DFT results

formula  symmetry  functional  energy relative to the R-3m structure [meV/atom]
orthorhombic Mg₃ZnO₄  Cmmm  revPBE+U  -2.43